DFT results

## orthorhombic MgCuAl (Cmcm)
r²SCAN+D3(BJ) results
density of states within about 0.2 eV of the Fermi energy: 0.264 states/eV per atom

## tetragonal Rh$_3$Al$_5$ (P4mm), using the Ag$_3$Al$_5$ cell parameters
MS-B86bl results
density of states within about 0.2 eV of the Fermi energy: 0.444 states/eV per atom

## HfNbMo2C4 (Pmm2)
LDA results
density of states within about 0.2 eV of the Fermi energy: 0.451 states/eV per atom

## hexagonal Ca$_2$PdZnP$_2$ (P$\bar{6}$m2)
vdW-DF-cx results
density of states within about 0.2 eV of the Fermi energy: 0.419 states/eV per atom